Calculated properties

Within PBE, LaYAlGaO6 (R3) is found to have a wavenumber of the lowest-lying optical phonon at the Brillouin zone centre (negative if imaginary) of 103.8 cm^-1.
Within LDA, purple plague (Al2Au) (Fm-3m) is found to have a wavenumber of the lowest-lying optical phonon at the Brillouin zone centre (negative if imaginary) of 234.4 cm^-1.
NiAs-type MoN (P63/mmc) was studied in MACE-MPA-0 (machine-learned potential), where its wavenumber of the lowest-lying optical phonon at the Brillouin zone centre (negative if imaginary) equals 128.3 cm^-1.
NbP (I4_1md) (+1.6% biaxial strain in the (001) plane) was studied in PBE, where its wavenumber of the lowest-lying optical phonon at the Brillouin zone centre (negative if imaginary) equals 173.0 cm^-1.
Within PBE, HfZr2TiSe8 (P-4m2) is found to have a wavenumber of the lowest-lying optical phonon at the Brillouin zone centre (negative if imaginary) of -129.4 cm^-1.
ZrSiS (P4/nmm) (+1% biaxial strain in the (001) plane) was studied in r2SCAN, where its wavenumber of the lowest-lying optical phonon at the Brillouin zone centre (negative if imaginary) equals 130.1 cm^-1.
Within MACE-MPA-0 (machine-learned potential), Hf2ZrCr2N5 (R3m) is found to have a wavenumber of the lowest-lying optical phonon at the Brillouin zone centre (negative if imaginary) of 77.99 cm^-1.
Within PBE, CuBaGaF6 (P312) is found to have a wavenumber of the lowest-lying optical phonon at the Brillouin zone centre (negative if imaginary) of -43.62 cm^-1.
Within SevenNet-l3i5 (machine-learned potential), MnCoPd3Cu3 (Pmm2) is found to have a wavenumber of the lowest-lying optical phonon at the Brillouin zone centre (negative if imaginary) of 79.81 cm^-1.
Within PET-OMat-S (machine-learned potential), ordered Mg0.375Cd0.25Zn0.375Se (Cmm2) is found to have a wavenumber of the lowest-lying optical phonon at the Brillouin zone centre (negative if imaginary) of 47.11 cm^-1.
Within r2SCAN, ordered Hf0.5Zr0.5O2 (P-4m2) (+3% biaxial strain in the (100) plane) is found to have a wavenumber of the lowest-lying optical phonon at the Brillouin zone centre (negative if imaginary) of -96.83 cm^-1, an orientationally averaged electronic relative permittivity εr,∞ of 4.830 and a polarization-averaged long-wavelength refractive index of 2.198.
Within PBE, AgIn (P-6m2) (+2.25% uniaxial strain along [11-20]) is found to have a wavenumber of the lowest-lying optical phonon at the Brillouin zone centre (negative if imaginary) of 64.37 cm^-1.